DFT results

LDA predicts that Ba2Al2Se5 [P-3m1] (remark: doubtful) has a hole effective mass (harmonic mean over directions) of 0.708 m₀.
TASK predicts that tetragonal Al2 Ca1 Se4 [I422, No. 97] (remark: doubtful) has a hole effective mass (harmonic mean over directions) of 1.054 m₀.
r²SCAN gives tetragonal Br2 Fr1 Na2 O1 Rb1 [I4mm, No. 107] (remark: doubtful) a hole effective mass (harmonic mean over directions) of 2.260 m₀.
GGA-PBEsol gives cubic Cl6 Cs2 Ir1 Rb1 [Fm-3m, No. 225] (remark: doubtful: two programs disagree under PBEsol) a hole effective mass (harmonic mean over directions) of 3.163 m₀.
GGA-PBEsol predicts that trigonal Cu3 Fr1 S2 [P-3m1, No. 164] has a hole effective mass (harmonic mean over directions) of 0.636 m₀, a Voigt–Reuss–Hill shear modulus of 9.44 GPa, an isotropic Young's modulus in the Voigt–Reuss–Hill (VRH) scheme of 24.35 GPa, a C11 of 37.64 GPa and a C12 of 12.29 GPa.
GGA-PBEsol gives HgIn2Te2Se2 [P2] a hole effective mass (harmonic mean over directions) of 0.132 m₀, a Voigt–Reuss–Hill shear modulus of 14.73 GPa, an isotropic Young's modulus in the Voigt–Reuss–Hill (VRH) scheme of 38.11 GPa, a maximum zone-centre vibrational frequency of the computational cell of 200.2 cm^-1, an enthalpy of mixing ΔH_mix from the P-42m end members HgIn2Se4 and HgIn2Te4 of 5.959 meV atom⁻¹ and a ν (Hill average) of 0.293.
AK13 gives trigonal Ca1 Mg2 S3 [P-3m1, No. 164] a hole effective mass (harmonic mean over directions) of 0.749 m₀.
r²SCAN gives monoclinic Ca1 O3 Pd1 [C2/m, No. 12] (remark: doubtful) a hole effective mass (harmonic mean over directions) of 2.428 m₀.
LDA predicts that HfTi3Si2C6 [P3m1] has a hole effective mass (harmonic mean over directions) of 1.497 m₀.
LDA gives CdLa2PbO6 [R3] (remark: doubtful) a hole effective mass (harmonic mean over directions) of 1.964 m₀.
BLYP gives SrLa2Te2F4 [I4/mmm] a hole effective mass (harmonic mean over directions) of 0.543 m₀.
rVV10 predicts that trigonal Hf1 S4 Se4 Sn3 [P3m1, No. 156] (remark: doubtful: the gap is so narrow that the bands may be inverted) has a hole effective mass (harmonic mean over directions) of 0.704 m₀.
r²SCAN predicts that trigonal O8 Si3 Sn1 [P3, No. 143] (remark: doubtful) has a hole effective mass (harmonic mean over directions) of 2.404 m₀.
GGA-PBEsol gives Mg2PbHgTe4 [P3m1] (remark: doubtful: two programs disagree under PBEsol) a hole effective mass (harmonic mean over directions) of 0.776 m₀.
BEEF-vdW predicts that trigonal Al1 Hg1 I1 S1 [P3m1, No. 156] has a hole effective mass (harmonic mean over directions) of 0.668 m₀.
r²SCAN predicts that triclinic Br4 S3 Se1 Zn4 [P1, No. 1] has a hole effective mass (harmonic mean over directions) of 1.042 m₀.
MS2 gives trigonal Al3 In1 P3 Sb1 [P3m1, No. 156] a hole effective mass (harmonic mean over directions) of 0.305 m₀.
GGA-PBEsol gives monoclinic Al1 Br1 Hg1 Se1 [Cm, No. 8] a hole effective mass (harmonic mean over directions) of 1.031 m₀.
GGA-PBEsol gives InGaMgO4 [Imma] a hole effective mass (harmonic mean over directions) of 1.348 m₀, a Voigt–Reuss–Hill shear modulus of 67.09 GPa, an isotropic Young's modulus in the Voigt–Reuss–Hill (VRH) scheme of 175.7 GPa, a ν (Hill average) of 0.310 and a longitudinal acoustic velocity (polycrystalline average) of 6.612 km s⁻¹.
TM gives tetragonal Ag1 Al1 Ge1 S4 [I-4, No. 82] a hole effective mass (harmonic mean over directions) of 1.205 m₀.
HISS gives monoclinic Ag2 Fr1 Rb1 Se1 Te1 [C2/m, No. 12] a hole effective mass (harmonic mean over directions) of 0.248 m₀ and an enthalpy of mixing ΔH_mix from the P-3m1 end members FrRbAg2Te2 and FrRbAg2Se2 of 6.318 meV atom⁻¹.
LDA predicts that tetragonal Ag1 Al1 Mg2 Se4 [I-42m, No. 121] (remark: doubtful) has a hole effective mass (harmonic mean over directions) of 0.487 m₀.
PBEsol+D3 gives triclinic In1 P1 S2 Se2 [P1, No. 1] (remark: doubtful) a hole effective mass (harmonic mean over directions) of 0.755 m₀.
SOGGA predicts that tetragonal Cu1 K1 Li2 O2 [I4/mmm, No. 139] (remark: doubtful) has a hole effective mass (harmonic mean over directions) of 2.206 m₀.